Simulation summary

| Compound | Space group | Functional | Result |
|---|---|---|---|
| tetragonal AuIr<sub>2</sub>Sc<sub>3</sub> | P4/mmm | r2SCAN meta-GGA | imaginary part of the dielectric constant due to interband transitions at 0.5 eV 47; imaginary part of the dielectric constant due to interband transitions at 0.75 eV 43; imaginary part of the dielectric constant due to interband transitions at 1 eV 47; imaginary part of the dielectric constant due to interband transitions at 1.25 eV 32; imaginary part of the dielectric constant due to interband transitions at 1.5 eV 20; imaginary part of the dielectric constant due to interband transitions at 2 eV 10 |
| orthorhombic ZrLaS<sub>3</sub> | Cmcm | r2SCAN meta-GGA | imaginary part of the dielectric constant due to interband transitions at 0.5 eV 2.1; imaginary part of the dielectric constant due to interband transitions at 0.75 eV 3.9; imaginary part of the dielectric constant due to interband transitions at 1 eV 4.6; imaginary part of the dielectric constant due to interband transitions at 1.25 eV 5.3; imaginary part of the dielectric constant due to interband transitions at 1.5 eV 7.1; imaginary part of the dielectric constant due to interband transitions at 2 eV 3.0 |
| tetragonal In<sub>7</sub>Pt<sub>2</sub>Zr | I4/mmm | r2SCAN meta-GGA | imaginary part of the dielectric constant due to interband transitions at 0.5 eV 46; imaginary part of the dielectric constant due to interband transitions at 0.75 eV 28; imaginary part of the dielectric constant due to interband transitions at 1 eV 20; imaginary part of the dielectric constant due to interband transitions at 1.25 eV 24; imaginary part of the dielectric constant due to interband transitions at 1.5 eV 25; imaginary part of the dielectric constant due to interband transitions at 2 eV 27 |
| tetragonal Pd<sub>4</sub>Ca<sub>2</sub>Ge<sub>3</sub>Sb | P-4m2 | r2SCAN meta-GGA | imaginary part of the dielectric constant due to interband transitions at 3 eV 5.0; imaginary part of the dielectric constant due to interband transitions at 5 eV 7.4 |
| tetragonal Ru<sub>2</sub>GdP<sub>2</sub> | I4/mmm | r2SCAN meta-GGA | imaginary part of the dielectric constant due to interband transitions at 3 eV 12; imaginary part of the dielectric constant due to interband transitions at 5 eV 11 |
| orthorhombic PtCo<sub>3</sub> | Pmmn | r2SCAN meta-GGA | imaginary part of the dielectric constant due to interband transitions at 3 eV 15; imaginary part of the dielectric constant due to interband transitions at 5 eV 6.8 |
| rhombohedral V<sub>6</sub>C<sub>3</sub>N | R3 | r2SCAN meta-GGA | imaginary part of the dielectric constant due to interband transitions at 0.5 eV 64; imaginary part of the dielectric constant due to interband transitions at 0.75 eV 58; imaginary part of the dielectric constant due to interband transitions at 1 eV 43; imaginary part of the dielectric constant due to interband transitions at 1.25 eV 42; imaginary part of the dielectric constant due to interband transitions at 1.5 eV 35; imaginary part of the dielectric constant due to interband transitions at 2 eV 24 |
| FeCoB | Fmmm | r2SCAN meta-GGA | imaginary part of the dielectric constant due to interband transitions at 0.5 eV 53; imaginary part of the dielectric constant due to interband transitions at 0.75 eV 50; imaginary part of the dielectric constant due to interband transitions at 1 eV 41; imaginary part of the dielectric constant due to interband transitions at 1.25 eV 34; imaginary part of the dielectric constant due to interband transitions at 1.5 eV 30; imaginary part of the dielectric constant due to interband transitions at 2 eV 20 |